Computed values

When ZrSi (Cmmm) (at the lattice parameters of TiSi) is calculated with DFT-PBEsol, the average DOS within approximately ±0.2 eV of the Fermi level is 0.339 states/eV per atom.

When Sc4InN5 (Immm) is calculated with DFT (LDA), the hole effective mass (harmonic mean over directions) is 0.468 m₀.

When In2GaAlS6 (R3) (R3 atomic arrangement with 100% mixed pairs) is calculated with HSE06+D3(BJ)-ATM (remark: doubtful: it includes the strain energy of another functional's geometry), the energy per atom referenced to the R3-ordered phase with 75% unlike pairs is -0.906 meV atom⁻¹.

When Al2PAs (P3m1) is calculated with DFT-PBEsol, the elastic-constant Debye temperature TD is 443.1 K.

We ran SevenNet-l3i5 (machine-learned potential) on LaNdO3 (P3m1) and found that its formation energy per atom is -3.39 eV/atom.

We ran SCAN on Cd5Se2Te3 (R3m) and found that its computed minimum direct band gap is 0.559 eV.

We ran PET-OMat-S (machine-learned potential) on PtPdIr2Si4 (Pm) (remark: without LO-TO splitting) and found that its highest optical phonon frequency at Γ is 422 cm⁻¹.

When half-Heusler ZrPdSn is calculated with DFT-PBEsol (remark: doubtful), the low-frequency dielectric constant is 23.7.